Simulation summary

formula	space group	case	functional	remark	result	lab value
zirconium nitride (10-10)	P6_3/mmc	film thickness 5.5 Å	rev-vdW-DF2	-	work function Φ 3.59 eV	ZrN (Fm-3m): work function = 3.9 eV
Re2C	P6_3/mmc	substitutional Fe on the Re site, 1/16 substitution	DFT (PBEsol)	-	DOS near EF (about ±0.4 eV) 0.302 states/eV per atom	-
SiGe5C6	P31m	-	DFT (PBEsol)	-	εs 11.0	-
Li3Ga2	R-3m	(0001) surface, 13.8 Å film	revPBE	-	surface energy 1.57 J/m2	-
BN	Fmm2	neutral B vacancy, 24-atom cell, B-rich	MACE-MPA-0 (machine-learned potential)	doubtful: it includes the strain energy of another functional's geometry	defect formation energy 7.06 eV	-
AlB2-type hafnium diboride (11-20)	P6/mmm	film thickness 4.7 Å	DFT-LDA	-	work function Φ 4.51 eV	HfB2 (P6/mmm): work function = 3.85 eV
NbYBe2SiGe	P3m1	-	r2SCAN meta-GGA	-	DOS near EF (about ±0.4 eV) 0.225 states/eV per atom	-
Ni2GeSi	Pmn21	-	WC	-	DOS near EF (about ±0.2 eV) 0.278 states/eV per atom	-